Computed values

anti-K2NiF4-type Ba₄Bi₂O by r2SCAN+rVV10 -> electron DOS mass mde 0.28 m0, Nc at room temperature 3.6e+18 cm^-3, energy separation to the next conduction band 0.37 eV, hole effective mass mp* 0.33 m0, m*_DOS,h 1.0 m0, effective valence band density of states (300 K) 2.6e+19 cm^-3
K₈OI₃Br₃ (R-3m, #166) by r2SCAN+rVV10 -> theoretical spin-orbit-corrected direct band-gap energy 2.34 eV